Simulation summary

monoclinic hafnia [P2_1/c, no. 14], N incorporated on the O sublattice complexed with N incorporated on the O sublattice, on O bonded to 4 Hf at 2.20 Å on average and O bonded to 4 Hf at 2.20 Å on average, magnetization 0 μB per cell at charge 0 and 1 μB per cell at charge -1, not the lowest-energy form at charge 0 by DD-r2SCAN (remark: one charge is never the lowest (negative U); a lower electronic state was found; the carrier changes its orbital on the way; the host also self-traps holes; such barriers missed their lab check, and real ones can be far lower) -> classical h⁺ capture barrier (CCD curve crossing, q_initial = -1) 0.19 eV, hole capture barrier from Marcus theory (initial charge state -1) 0.00 eV
carbon [Fd-3m, no. 227], substitutional Se dopant, μ_tot(q = +1) = 1 μB, μ_tot(q = 0) = 0 μB by HISS (remark: from an extrapolated curve; such barriers missed their lab check, and real ones can be far lower) -> classical barrier for electron capture at charge state +1 (configuration-coordinate diagram) 0.80 eV
α-Al2O3 [R-3c], Ag on Al's site, net spin 1 μB at charge -1 and 0 μB at charge -2 by r2SCAN (remark: from an extrapolated curve; such barriers missed their lab check, and real ones can be far lower) -> classical h⁺ capture barrier (CCD curve crossing, q_initial = -2) 0.74 eV
c-indium(III) oxide, Mn incorporated on the In sublattice, In sublattice position coordinated by 6 O atoms, mean separation 2.19 Å, total spin magnetization 3 μB (charge state +1), 4 μB (charge state 0), metastable state of the +1 defect by r2SCAN (remark: the host also self-traps holes; from an extrapolated curve; such barriers missed their lab check, and real ones can be far lower) -> classical h⁺ capture barrier (CCD curve crossing, q_initial = 0) 0.03 eV, hole capture barrier from Marcus theory (initial charge state 0) 0.02 eV
beta-Ga2O3 [C2/m], Hf on Ga's site next to a vacancy of O, on the Ga site with 6 O neighbours at a mean 2.00 Å and the O site with 3 Ga neighbours at a mean 1.87 Å, net spin 1 μB at charge +2 and 0 μB at charge +1, in a metastable form at charge +2 by DD-r2SCAN (remark: one charge is never the lowest (negative U); the pair isn't bound at some charges; the host also self-traps holes; such barriers missed their lab check, and real ones can be far lower) -> classical h⁺ capture barrier (CCD curve crossing, q_initial = +1) 0.20 eV, hole capture barrier from Marcus theory (initial charge state +1) 0.11 eV
zinc-blende silicon carbide, Au incorporated on the Si sublattice, μ_tot(q = +1) = 2 μB, μ_tot(q = 0) = 3 μB by DD-r2SCAN (remark: from an extrapolated curve; such barriers missed their lab check, and real ones can be far lower) -> classical h⁺ capture barrier (CCD curve crossing, q_initial = 0) 0.25 eV
wurtzite AlN [P63mc], Hf on Al's site next to a vacancy of N, net spin 1 μB at charge -1 and 0 μB at charge -2 by r2SCAN (remark: such barriers missed their lab check, and real ones can be far lower) -> classical barrier for electron capture at charge state -1 (configuration-coordinate diagram) 0.00 eV, electron capture barrier from Marcus theory (initial charge state -1) 0.00 eV
monoclinic ZrO2 [P21/c], N on O's site, on the O site with 3 Zr neighbours at a mean 2.09 Å, net spin 0 μB at charge +5 and 1 μB at charge +4 by HSE06 (remark: it has rearranged away from the named sites; such barriers missed their lab check, and real ones can be far lower) -> classical barrier for electron capture at charge state +5 (configuration-coordinate diagram) 2.28 eV, electron capture barrier from Marcus theory (initial charge state +5) 1.64 eV
rutile titania [P4_2/mnm, no. 136], Ni incorporated on the Ti sublattice, μ_tot(q = -1) = 1 μB, μ_tot(q = -2) = 2 μB by DD-r2SCAN (remark: depends on the cell's size; such barriers missed their lab check, and real ones can be far lower) -> classical barrier for electron capture at charge state -1 (configuration-coordinate diagram) 0.48 eV, electron capture barrier from Marcus theory (initial charge state -1) 0.56 eV
diamond cubic Si [Fd-3m], C on Si's site next to interstitial Cl, net spin 1 μB at charge 0 and 0 μB at charge -1, in a metastable form at charge -1 by r2SCAN (remark: one charge would lose its carrier to a band; such barriers missed their lab check, and real ones can be far lower) -> classical barrier for electron capture at charge state 0 (configuration-coordinate diagram) 0.13 eV, electron capture barrier from Marcus theory (initial charge state 0) 0.15 eV
IGZO [P2/m, no. 10], Mg incorporated on the Zn sublattice complexed with an In monovacancy, cation-ordered structure, In site coordinated by 6 O, average distance 2.19 Å, total magnetic moment 2 μB for q = -1 and 1 μB for q = -2 by HISS (remark: the same atoms are lower as another defect; from an extrapolated curve; such barriers missed their lab check, and real ones can be far lower) -> classical h⁺ capture barrier (CCD curve crossing, q_initial = -2) 0.08 eV
HfZrO4 [Pc], C on O's site, on the O site with 2 Hf + 2 Zr neighbours at a mean 2.19 Å, net spin 0 μB at charge +2 and 1 μB at charge +1, in a metastable form at charge +2 by HSE06 (remark: one charge is never the lowest (negative U); such barriers missed their lab check, and real ones can be far lower) -> classical barrier for electron capture at charge state +2 (configuration-coordinate diagram) 0.48 eV, electron capture barrier from Marcus theory (initial charge state +2) 0.42 eV
A-lanthana, N incorporated on the O sublattice, μ_tot(q = 0) = 1 μB, μ_tot(q = -1) = 0 μB by DD-r2SCAN (remark: such barriers missed their lab check, and real ones can be far lower) -> classical barrier for electron capture at charge state 0 (configuration-coordinate diagram) 1.38 eV, electron capture barrier from Marcus theory (initial charge state 0) 1.41 eV
wurtzite GaN [P63mc], S on N's site next to a vacancy of Ga, net spin 1 μB at charge -1 and 0 μB at charge -2 by HSE06 (remark: from an extrapolated curve; such barriers missed their lab check, and real ones can be far lower) -> classical h⁺ capture barrier (CCD curve crossing, q_initial = -2) 1.03 eV
diamond-cubic Ge [Fd-3m], Ga on Ge's site next to S on Ge's site, net spin 1 μB at charge 0 and 0 μB at charge -1 by HSE06 (remark: it has rearranged away from the named sites; one vibration describes it poorly; from an extrapolated curve; such barriers missed their lab check, and real ones can be far lower) -> classical h⁺ capture barrier (CCD curve crossing, q_initial = -1) 0.00 eV
rutile stannic oxide [P4_2/mnm, no. 136], Sc incorporated on the Sn sublattice, μ_tot(q = +1) = 2 μB, μ_tot(q = 0) = 1 μB by DD-r2SCAN (remark: from an extrapolated curve; such barriers missed their lab check, and real ones can be far lower) -> classical barrier for electron capture at charge state +1 (configuration-coordinate diagram) 0.47 eV, electron capture barrier from Marcus theory (initial charge state +1) 0.53 eV, classical h⁺ capture barrier (CCD curve crossing, q_initial = 0) 0.02 eV, hole capture barrier from Marcus theory (initial charge state 0) 0.02 eV
wurtzite ZnO [P63mc], Ag on Zn's site next to a vacancy of O, net spin 1 μB at charge +2 and 0 μB at charge +1 by HISS (remark: such barriers missed their lab check, and real ones can be far lower) -> classical barrier for electron capture at charge state +2 (configuration-coordinate diagram) 1.49 eV, electron capture barrier from Marcus theory (initial charge state +2) 0.85 eV, classical h⁺ capture barrier (CCD curve crossing, q_initial = +1) 0.04 eV, hole capture barrier from Marcus theory (initial charge state +1) 0.04 eV
boron nitride [F-43m, no. 216], N monovacancy, μ_tot(q = +2) = 1 μB, μ_tot(q = +1) = 0 μB by r2SCAN (remark: such barriers missed their lab check, and real ones can be far lower) -> classical h⁺ capture barrier (CCD curve crossing, q_initial = +1) 0.20 eV, hole capture barrier from Marcus theory (initial charge state +1) 0.19 eV
β-silicon nitride, Ge incorporated on the Si sublattice complexed with Ge incorporated on the Si sublattice, total magnetic moment 1 μB for q = -1 and 0 μB for q = -2, metastable configuration at q = -1 by DD-r2SCAN (remark: it has rearranged away from the named sites; one charge is never the lowest (negative U); from an extrapolated curve; such barriers missed their lab check, and real ones can be far lower) -> classical barrier for electron capture at charge state -1 (configuration-coordinate diagram) 0.26 eV, classical h⁺ capture barrier (CCD curve crossing, q_initial = -2) 2.12 eV